Computed values

crystal	symmetry	system	method	remark	result
trigonal Ni2Al3	P-3m1, #164	Fe_Al, lowest-energy inequivalent site	r2SCAN	-	Bader charge on Fe 0.41 e; μ(Fe) 3.16 μB; relaxation volume ΔV_rel -0.3 Å³; minimum Fe-Ni distance 2.41 Å; minimum Fe-Al distance 2.86 Å
baddeleyite (zirconia)	-	nearest-neighbor V_Zr–Cl_O pair, charge -1, on the O site with 3 Zr at 2.05 to 2.16 Å, atom: O with 1 Cl at 1.67 Å and 2 Zr at 2.17 to 2.36 Å, 1.7 Å from the defect	r2SCAN	-	ground-state partial charge on oxygen from Bader analysis -0.92 e; change in O Bader charge relative to the perfect crystal 0.38 e
bond scission in Mo(NH)(PF3)4* to give Mo(PF3)4* and NH* on a β-Mo2N(001) slab terminated by Mo and N atoms	-	-	rev-vdW-DF2	this method missed its lab check; a bond is so stretched that an adsorbate may be little more than its pieces; further bonds break past the saddle	activation barrier relative to the adsorbed reactant 0.46 eV
Al interstitial in a-GeSe	-	charge state q = +1, arithmetic mean over cells	r2SCAN+rVV10 on r2SCAN geometries	not checked against measurements; a learned potential made the glass; a lower path may be missing	diffusion barrier for 10 Å of travel starting at the global-minimum site 1.85 eV
rutile SnO2	P42/mnm	Os on Sn's site, charge +1, spin 3/2, about D2h symmetry, nucleus: Sn with 6 O at 2.05 to 2.11 Å, 3.21 Å from the atom with the most spin, mean of 2 alike	r2SCAN on HSE06 geometries	the isotropic part lacks core polarization	a_iso(¹¹⁹Sn) -254 MHz; anisotropic ¹¹⁹Sn hyperfine coupling constant b (A∥ = a + 2b) -6.28 MHz
amorphous In-Ga-Zn oxide (In:Ga:Zn = 1:4:1)	-	O atom (bonded to 2 Ga and 1 Zn; 3.93 Å from the defect) at interstitial H (charge +1; as a hydroxyl; nearest metals Ga at 2.2 Å, Zn at 2.4 Å, Ga at 2.7 Å, In at 2.8 Å and In at 2.9 Å)	r2SCAN	not checked against measurements; a learned potential made the glass; without the cell's charged background, about 0.2 eV higher per unit of positive charge; with the core hole its sign may differ	ΔE_B(O 1s, initial state) with respect to the pristine-film O average -0.06 eV; initial-state ΔBE(O 1s) vs. the same atom without the defect 0.19 eV
O vacancy near the interface of orthorhombic Hf0.5Zr0.5O2(100) on amorphous SiO2	-	1.8 Å into the amorphous SiO2 from interface 1, total charge 0, reaction: Si-Si + HF → Si-F + H-Si	HSE06	one path at one site in one model; an end point may not be fully relaxed; may include a change elsewhere in the stack; the path dips below its end; the products have a lower arrangement; not checked against measurements	ΔE_FS vs. neutral site + HF(g) -0.32 eV
Si on Mo sites at the (211) twin boundary in C11b MoSi2	-	substituting on the most compressed Mo site, one antisite atom per 0.85 nm²	r2SCAN	not checked against measurements	energy change on moving the solute from a substitutional site in bulk MoSi2 to the segregation site -0.82 eV
the aqueous cleavage of the Si-C bond of Si(OH)3-CH3 (a cluster model of a low-k organosilicate) by F⁻	-	4 further explicit waters, etchant at 1 mol/L, associative path	DLPNO-CCSD(T)/CBS//B3LYP-D4 plus ωB97M-V/SMD solvation	this method missed its lab check	free energy of activation ΔG_act (25 °C, max. rise from reactants or any prior minimum) 161.9 kJ mol⁻¹; log10 of the reaction rate per bond in 1/s from the Eyring equation at 25 °C with 1 M etchant -15.6
reaction Rh(cod)(Cp)* → Rh(Cp)* + cod* on Rh(111) precovered with 1.3 (Cp) per nm²	-	1.57 nm² cell, cod: 1,5-cyclooctadiene	rev-vdW-DF2	DFT didn't follow the whole path	breaking Rh-C bond distance at the TS 2.15 Å; transition-state imaginary-mode wavenumber with immobile slab atoms, sign dropped 182 cm^-1; net Bader charge on the adsorbate in the activated complex 0.10 e; ZPVE correction to the forward barrier height -0.14 eV
the reaction CH3C(CH2)O* → CH3C(CH)O* + H* on W(110)	-	-	optB88-vdW//rev-vdW-DF2	the same calculation in rev-vdW-DF2 missed its lab check	activation barrier relative to the adsorbed reactant 0.45 eV
β-Ga2O3:Ce (C2/m, [Ce] = 6.3×10²⁰ cm⁻³, on 1.67% of Ga sites)	-	uncharged dopants in a regular array, each next to 6 oxygen atoms, r2SCAN lattice as before doping, SOC ignored	LAK on r2SCAN geometries	not checked against measurements; dopant states pin the Fermi level, so the carrier count is an estimate	mean energy of the lowest majority-spin Ce f level in the conduction band (above the valence band edge) 3.66 eV; bottom of the lowest majority-spin Ce f level in the conduction band (above the valence band edge) 3.66 eV; top of the lowest majority-spin Ce f level in the conduction band (above the valence band edge) 3.66 eV; filling of the lowest majority-spin Ce f level in the conduction band 83 %; share on Ce of the lowest majority-spin Ce f level in the conduction band 98 %
theta-Al2O3	C2/m	Hf on Al's site next to Mg on Al's site, charge -1, spin 1/2, on the Al site with 6 O at a mean 1.93 Å and the Al site with 6 O at a mean 1.93 Å, about C1 symmetry, nucleus: Al with 4 O at 1.75 to 1.79 Å, 3.0 Å from the atom with the most spin	PBEsol on HSE06 geometries	-	²⁷Al nuclear quadrupole coupling constant (NQCC) -5.14 MHz; ∫(ρ↑ − ρ↓) dV over the atom's Voronoi cell 0.093 electrons
zinc-blende boron nitride	-	nearest-neighbor V_B–Si_B pair, charge +1, spin 3/2, about Cs symmetry, nucleus: B with 4 N at 1.53 to 1.58 Å, 3.1 Å from the atom with the most spin, mean of 4 alike	r2SCAN on HSE06 geometries	-	¹¹B quadrupolar coupling constant C_Q 0.29 MHz; ∫(ρ↑ − ρ↓) dV over the atom's Voronoi cell -0.008 electrons
wurtzite GaN	P63mc	Mn on Ga's site next to interstitial Be, charge +1, spin 5/2, about Cs symmetry, nucleus: Mn with 4 N at 1.97 to 2.18 Å and 1 Be at 2.28 Å, part of the defect and with the most spin	DD-PBE0 on HSE06 geometries	not checked against measurements; the sign means little, as η is near 1	⁵⁵Mn quadrupole coupling constant C_Q -73.0 MHz
gaseous AsMe3	-	name: trimethylarsine	binary-encounter-Bethe (BEB) theory on G0W0 levels//ωB97X-D3(BJ)	not checked against measurements	total EI cross section (10 eV) 0.302 Å²; total EI cross section (12 eV) 0.973 Å²; total EI cross section (15 eV) 2.49 Å²; total EI cross section (20 eV) 5.91 Å²; total EI cross section (30 eV) 10.5 Å²; total EI cross section (50 eV) 13.8 Å²
amorphous phase of GeS2	-	reaction Ge-S + HCl → Ge-Cl + H-S of one molecule with one Ge-S bond, for one representative 2.21 Å Ge–S bond, attacked Ge coordinated by 4 S, leaving S by 2 Ge, Ge–S–Ge angle 98°	rev-vdW-DF2 on r2SCAN+rVV10 geometries	not checked against measurements; a learned potential made the glass	reactant complex energy with respect to the isolated molecule and the empty glass 0.22 eV
A-type lanthanum oxide	-	Sc_La, charge -1, spin 1/2, about Cs symmetry, nucleus: La with 7 O at 2.36 to 2.87 Å, 3.8 Å from the atom with the most spin, mean of 2 alike	HSE06	hardly checked against measurements for such a metal; the cell is far too small for this state; the orbital term is left out, and may be large; the isotropic part lacks core polarization	eigenvalue of the ¹³⁹La hyperfine interaction tensor with the smallest absolute value -1.62 MHz; principal ¹³⁹La hyperfine coupling of second-largest magnitude -10.9 MHz; largest-magnitude principal value of the ¹³⁹La hyperfine tensor -12.5 MHz
HfZrO4	Pc	Mg on Hf's site next to W on Hf's site, polar orthorhombic phase, Hf and Zr in alternate (001) planes, charge +1, spin 1/2, about C1 symmetry, nucleus: W with 7 O at 1.77 to 2.27 Å, part of the defect, 3.77 Å from the atom with the most spin	DD-PBE0 on HSE06 geometries	transition-metal guests' couplings missed their lab check; the isotropic part lacks core polarization	axial hyperfine parameter b for ¹⁸³W (with A∥ = a + 2b) -0.12 MHz
a bilayer of ZrSSe (Se-Zr-S from the bottom) on HfSe2 midway between AbC AcB and AbC BaC stacking	-	sites lettered from the bottom, anions in capitals, strained to a common lattice	LDA	not checked against measurements; rough, as the gap is nearly or fully closed	relative stacking energy (AbC AcB set to zero) 13.03 meV per unit cell; perpendicular distance between facing atomic planes of neighbouring layers 3.040 Å; ΔV (top vacuum − bottom vacuum) 19.9 mV
the gas-phase dissociative ionization e⁻ + WOCl4(thf) → WOCl3(thf)⁺ + Cl + 2 e⁻	-	thf: tetrahydrofuran	ωB97M-V//ωB97X-D3(BJ)	not checked against measurements	thermodynamic energy threshold E_thr at 0 K 10.03 eV
bare Al(111) surface	-	Sn atom (bonded to 2 N, and to Al of the surface) of intact adsorbed Sn(NMe2)4, adsorbed at an areal density of 0.91/nm²	r2SCAN ΔSCF on r2SCAN+rVV10 geometries	its lab check passed, but had no case like this; partly dissociated, with a bond stretched by over 18%; its calibration, in a metal, may not carry over; at best metastable, as a reacted form is lower	Sn 3d5/2 core-level binding energy relative to E_F (calibrated against one experimental peak) 485.35 eV
interstitial H in amorphous Ga-Zn oxide (Ga:Zn = 5:1)	-	174-atom sample no. 2, Fermi level at the conduction band minimum, against ½H2	HSE06 (relaxed in HSE06)	a learned potential made the glass; not checked against measurements	E_f at the most stable site (q = +1) -0.01 eV
silicon	-	nearest-neighbor Ni_i–In_Si pair, in the q = +1 charge state	r2SCAN	such values missed their lab check; one k-point can split like atoms by about 0.3 eV; the frozen core may make Si's shifts 10 to 20% too large	mean initial-state Si 2p core-level shift (ΔBE) from the perfect lattice for 2 atoms in the shell 3.6 Å from the defect center, highest in value of the shell's 3 environments 0.24 eV; initial-state ΔE_B(Si 2p), defective minus perfect crystal, for a single atom 3.9 Å from the defect centre (lower signed value of 2 site types there) 0.27 eV; initial-state ΔE_B(Si 2p) w.r.t. perfect crystal (avg. of 2 atoms at r = 3.9 Å from defect center, higher-valued of 2 site types at this r) 0.45 eV; initial-state Si 2p core-level binding-energy shift relative to the perfect crystal, averaged over 2 atoms 4.0 Å from the defect center 0.23 eV; initial-state Si 2p core-level binding energy shift relative to the pristine crystal for an atom 4.5 Å from the defect center 0.26 eV; initial-state Si 2p core-level binding-energy shift relative to the perfect crystal, averaged over 2 atoms 5.2 Å from the defect center 0.36 eV
ZnSe (F-43m) with Li on 6.25% of the Zn sites (1.4×10²¹ cm⁻³)	-	periodic array of neutral dopants, at the undoped r2SCAN lattice, no spin-orbit coupling	TASK on r2SCAN geometries	not checked against measurements	depth of E_F below the valence-band edge for rigid undoped-host bands with the same hole count 0.228 eV; density of states at the Fermi energy for a rigid-band model of the pristine host with equal hole density 9.3e+21 per eV per cm³
outward diffusion of H at the Mo(100) surface	-	the most weakly bound atom of an adsorbed layer of 10.1 H atoms/nm² (8 per cell), with the others left on the surface, from its most stable site 2.15 to 4.3 Å deep to that up to 2.15 Å deep	rev-vdW-DF2	not checked against measurements	overall activation energy (no ZPE) 0.22 eV; ZPE-corrected barrier minus uncorrected barrier -0.04 eV; attempt frequency at 300 °C 1.1e+13 s⁻¹
interstitial Rh in a-C:H (36 at.% H)	-	charge state q = 0, lowest-energy site per supercell, averaged over supercells	r2SCAN	this method missed its lab check; the glass is a bond-switching model	distance between Rh and the closest atom 2.06 Å
HfSiO4	I41/amd	B on Si's site next to interstitial H, charge -1, spin 1/2, about C1 symmetry	HSE06	this charge is never the stable one	sum of B atomic spin populations 0.43 electrons; sum of H atomic spin populations 0.00 electrons; sum of Hf atomic spin populations 0.08 electrons; sum of O atomic spin populations 0.33 electrons; sum of Si atomic spin populations 0.15 electrons
Co	Fm-3m	Mn-F pair (Mn on Co's site and F off-centre on a vacant Co site), 108-site supercell, 2.94 Å apart, on lattice sites 2.48 Å apart, sharing no host neighbours, F beside 4 Co	RPBE on rescaled r2SCAN geometries	the same calculation in r2SCAN missed its lab check on indium's pairs in Cu and Ag; may include binding to the vacancy beside F	binding energy (positive for attraction) 0.053 eV
rutile magnesium fluoride	P42/mnm, #136	Pb_Mg, atoms exchanged with reservoirs of the pure elements	rev-vdW-DF2 with HSE06 band edges	not checked against measurements	E_form (E_F at midgap) 5.71 eV; preferred defect charge q with the electron chemical potential at mid-gap 0.00 e
reaction Ni(CH2CHCH2)(Cp)* → Ni(CH2CHCH)(Cp)* + H* on Ni/Si-terminated NiSi(111) precovered with 4.3 I per nm²	-	simulation cell of 1.16 nm² in the surface plane	rev-vdW-DF2	this method missed its lab check on clean surfaces' barriers; the layer rearranges into a higher form than its reference, and a lower one may exist; the clean surface was searched harder than the layer; it binds differently on the clean surface	transition-state energy relative to that on the clean surface, both referenced to the gas phase 0.88 eV
SiH4* → SiH3* + H* on acac-precovered Ir(211) (1.6 acac/nm²)	-	1.82 nm² cell, acac: acetylacetonate	harmonic transition-state theory on rev-vdW-DF2	this method missed its lab check on clean surfaces' barriers; the layer has a lower arrangement that the search missed; counts from the reactant's rearranged layer; the search may have missed a lower arrangement of the layer; the saddle is mainly another motion than the bond's breaking; further bonds break past the saddle	log10 of the reactive sticking probability at 300 °C, assuming no blocking by the layer -4.9